CuAu-ordered Ga0.5Al0.5As, -1% biaxial strain in the (001) plane by PET-OMat-S (machine-learned potential) → atomic volume 23.4 Å³/atom
C15 TiCo2 by WC → electronic DOS in a window of about ±0.2 eV centered on the Fermi energy 1.352 states/eV per atom
ordered Sn0.25Ge0.375Si0.375 in Cm by MACE-MPA-0 (machine-learned potential) → G_Hill 29.33 GPa, E_Hill 76.48 GPa, Poisson's ratio (Voigt–Reuss–Hill average) 0.304, estimated Vickers hardness (empirical correlation) 4.429 GPa, longitudinal sound speed in the polycrystalline material 4.793 km s⁻¹, speed of sound (shear waves, polycrystal) 2.545 km s⁻¹
Zr2CSi in Pmmn, at 4.5 GPa by PET-OMat-S (machine-learned potential) → atomic volume 15.7 Å³/atom
Pt2NiAg2Cu7 in Pmm2 by LDA → cell parameter a 3.647 Å, b lattice parameter 3.686 Å, c-axis lattice parameter 11.06 Å, ρ_calc 12.39 g/cm^3, average nearest-neighbor distance 2.555 Å
B4 MgO, at 3 GPa by PBEsol+D3 → calculated lowest direct band-gap energy E_dir 3.373 eV; vs expt.: MgO (Fm-3m) at ambient pressure: band gap 7.7 eV (approximate)
Mg2Sb in I4/mmm by r²SCAN (remark: doubtful: it includes the strain energy of another functional's geometry) → ΔEf -0.35 eV/atom
ordered WTiS0.5Se3.5 in Pm by PBE+SOC → calculated electronic band gap 0.00 eV
IrNiRuSi6 in Imm2 by PET-OMat-S (machine-learned potential) → atomic volume 14.8 Å³/atom
Nb2CrN3 in P-6m2, on the lattice of Nb2MoN3 by GGA-PBEsol → total magnetic moment per atom 0.22 μ_B/atom
Ga5AlP4As2 in P3m1, +0.8% uniaxial strain along [11-20] by GGA-PBE → calculated electronic band gap 0.46 eV
TiTaO4 in Cmmm by GGA-PBE → maximum first-shell bond length around titanium 2.048 Å
Mn2CoO3 in P-3m1 by GGA-PBE → electronic DOS in a window of about ±0.2 eV centered on the Fermi energy 0.733 states/eV per atom, near-EF spin polarization -5.20 %, maximum spin magnetic moment on a single atom 4.002 μB
Ga3V3N8 in P-6 by GGA-PBE → ΔEf -0.47 eV/atom
Rb3Cl2Br in P-3m1 by GGA-PBEsol → orientationally averaged effective hole mass (harmonic average) 1.510 m_e
Hf2TiVO8 in Cm by MACE-MPA-0+D3(BJ) (machine-learned potential) → lowest zone-center optical phonon frequency (negative if imaginary) 73.66 cm-1